compound	symmetry	system	method	remark	result
rhombohedral Ge1 Mg1 O6 Sc2	R3, No. 146	-	SevenNet-0 (machine-learned potential)	-	G_VRH 77.20 GPa; VRH-averaged elastic modulus E 199.1 GPa; elastic constant C11 291.7 GPa; elastic constant C12 136.9 GPa; elastic constant C13 91.98 GPa; elastic constant C33 219.7 GPa
trigonal F6 Ge1 K1 Li1	P312, No. 149	-	r2SCAN	-	heat of formation -2.98 eV per atom
MgLaAgSi2	I-4m2	-	r2SCAN+rVV10	-	density of electronic states g(E) within roughly 0.2 eV on either side of the Fermi level 0.414 states/eV per atom
triclinic Mn1 Mo1 Ta8	P-1, No. 2	-	TM	-	volume per atom 16.9 Å³/atom
La2Sc3In2N7	R3m	-	r2SCAN	-	theoretical density 6.456 g/cm³; nearest-neighbor distance averaged over all atoms 2.355 Å; a 3.387 Å; c-axis lattice parameter 57.51 Å; ⟨dNN⟩ (La site, 6-fold coordination) 2.522 Å
HfVSi2O7	C2	at 4.5 GPa	PBEsol	without LO-TO splitting	highest Γ-point phonon frequency 1188 cm^-1
orthorhombic Ru4 Ta1 Ti3	Pmmm, No. 47	-	r2SCAN	-	heat of formation -0.74 eV per atom
tetragonal Al1 Ga1 N2	P-4m2, No. 115	3 + 3 superlattice	PBEsol	-	volume per atom 10.9 Å³/atom